We ran r²SCAN on P on Si's site near Si on Ti's site in SiTi (Pnma) (remark: not checked against measurements) and found that its formation energy relative to that of off-center P on Ti's site is -0.06 eV.